Compound; Space group; System; Functional; Remark; Result
amorphous InGaZnO4 (cooled at 270 K/ps); -; "O atom (neighbours Ga at 1.88 Å (which has 3 O), Zn at 2.05 Å (5 O), Zn at 2.10 Å (4 O), In at 2.17 Å (6 O); 2.9 Å from the defect) at an O vacancy (charge +1; the missing O was bonded to 1 In, 1 Ga and 2 Zn; nearest metals Ga at 1.6 Å, Zn at 2.1 Å, In at 2.3 Å, Zn at 2.7 Å and Ga at 3.4 Å)"; HSE06 on r²SCAN geometries; "not checked against measurements; a learned potential made the glass; the structure isn't a minimum in HSE06; this form is never the stable one in HSE06"; "¹⁷O Fermi contact term -35.4 MHz; oxygen-17 principal hyperfine parameter A of smallest magnitude -22.9 MHz; ¹⁷O hyperfine coupling A_yy (intermediate-magnitude principal value) -23.3 MHz; ¹⁷O hyperfine principal value (largest in magnitude) -60.1 MHz"
Sb-doped polar orthorhombic ZrO2 (Pca2₁) with Sb on 18.8% of cation sites and charge-compensating vacancies on 4.69% of O sites; -; zero external stress, random alloy modelled by one Zr26Sb6O61 SQS; r²SCAN+rVV10; not checked against measurements; direction-averaged optical permittivity 5.31
CO2 on amorphous Al2O3 with 7.2 OH/nm²; -; coverage 0.90 per nm², reacted: CHO3 (with OH from the surface, on Al); ωB97M-V//r²SCAN+rVV10; "not checked against measurements; one small patch, and a learned potential made the glass; the surface is metastable, as it has a lower form; other products may be lower"; reactive adsorption energy from the gas (negative if exothermic) -0.67 eV
bare W(110); -; "surface W atom (bonded to 10 W, and to Zn of the adsorbate; level with the adsorbate-free surface's top heavy atom; one of 3 alike) beside reacted ZnEt2 (split into C2H5Zn (on W) and C2H5 (on W)), coverage 0.88 per nm²"; RPBE ΔSCF on r²SCAN+rVV10 geometries; "its lab check passed, but had no case like this; other products may be lower"; "Fermi-referenced W 4f7/2 XPS binding energy calibrated to a single measured peak 31.09 eV; XPS chemical shift of W 4f7/2 from the substrate component -0.31 eV"
interstitial H near the interface of amorphous Al2O3 on amorphous InGa3Zn2O8; -; 0.1 Å into the amorphous InGa3Zn2O8 from interface 2, bonded to 1 O at charge +1, bonded to 1 Ga + 1 In at charge -1; TASK; "one site in one model; one charge is only metastable; the glass itself may hold the carrier; includes a wider rearrangement of the stack; the same calculation in HSE06 missed its lab check"; Fermi level above the amorphous InGa3Zn2O8 VBM at which charge states +1 and -1 have equal formation energy 2.95 eV
bare Ir(111); -; C atom (bonded to 3 H and C) of intact adsorbed BuSH, coverage 0.98 per nm²; PBEsol ΔSCF on r²SCAN+rVV10 geometries; its lab check passed, but had no case like this; Fermi-referenced C 1s XPS binding energy calibrated to a single measured peak 284.14 eV
bixbyite-phase In2O3(111) after hydroxylation, with 3.4 OH/nm² in bridging positions; -; "surface In atom (bonded to 5 O, and to S of the adsorbate; 1.4 Å below the adsorbate-free surface's top heavy atom; one of 2 alike) beside the adsorbed product of the step OH* + EtSH → SEt* + H2O, 0.56 nm⁻² coverage"; PBEsol ΔSCF on r²SCAN+rVV10 geometries; "its lab check passed, but had no case like this; its calibration, in a metal, may not carry over; the product may have lower forms"; BE(In 3d5/2) relative to E_vac of the surface prior to adsorption (single-line experimental calibration) 448.32 eV
NiAl; Pm-3m, no. 221; Hf-for-Al substitution (Hf(Al)); RPBE on r²SCAN geometries; not checked against measurements; defect formation energy of dissolved Hf, chemical potentials fixed by bulk Hf and bulk Al 0.77 eV
free-standing (011) slab of polar orthorhombic (Pca21) Hf0.5Zr0.5O2 with 8 cation layers; -; polar axis c, Hf and Zr in alternate planes, at -3% biaxial strain, with 1 × (OH⁻ added on the positive face and H⁺ added on the negative face) per 35 Å² cell; LDA on r²SCAN+rVV10 geometries; "not checked against measurements; sensitive to the arrangement of H"; vacuum-level shift on going from the negatively to the positively polarised face 0.69 eV
gas-phase reaction Si(NEtMe)(OMe)3 → SiH(OMe)3 + MeN=CHMe; -; -; transition-state theory on r²SCAN-D4//PBE0-D3(BJ); not checked against measurements; "decadic logarithm of k∞ in s⁻¹ at a temperature of 200 °C -18.9; decadic logarithm of k∞ in s⁻¹ at a temperature of 300 °C -13.3; decadic logarithm of k∞ in s⁻¹ at a temperature of 400 °C -9.3"
a-HfO2 with a surface OH coverage of 6.7 per nm²; -; "reaction O-H* + HfCp2Me2 → O-Hf(C5H5)Me2* + CpH (HfCp2Me2 = bis(cyclopentadienyl)dimethylhafnium) at a full inhibitor layer of bis(dimethylamino)dimethylsilane (bound by SiMe2(NMe2)2 + H* → SiC4H12N* + C2H7N; 1.7 per nm²), 1.19 nm² supercell, gas pressure 10 Pa"; transition-state theory on rev-vdW-DF2//r²SCAN+rVV10; "not checked against measurements; an upper limit; from a constrained structure, not a true saddle; includes a rearrangement of the surface; one patch of a glass that a learned potential made; the true top may be higher; with estimated vibrations"; decadic logarithm of the rate coefficient in s⁻¹ for reaction out of the adsorbed state at 250 °C -14.0
3C-SiC; F-43m, no. 216; Te-for-C substitution (Te(C)), q = +1, spin S = 1/2; r²SCAN + T-matrix; "not checked against measurements; the defect's scattering is probably a little low; a weak resonance can come from the cell's size; leaves out scattering by the defect's spin or reorientation"; resonant frequency of phonon–defect scattering 3.8 THz